Computed values

| Compound | Space group | Functional | Result |
|---|---|---|---|
| BaLaAu2Sb2 | P-3m1 | PBEsol | Allen–Dynes logarithmic average frequency 6.7 meV; defect-free London length λ$_{L}$ 104 nm; superconducting coherence length in the clean limit 291 nm; Fermi-surface variation of the superconducting energy gap Δ 64 %; electron–phonon coupling constant times mean square phonon energy 37 meV² |
| Cs2Pb2Si4O11 | C2 | r²SCAN | magnetization M 0.00 μB/atom |
| InZr$_{2}$NS$_{2}$ | R-3m, rhombohedral | r²SCAN+rVV10, from the optical spectrum | Drude plasma frequency 4.55 eV |
| Ba2SbTe2F3 | P3m1 | r²SCAN+rVV10 | enthalpy of formation -2.64 eV per atom |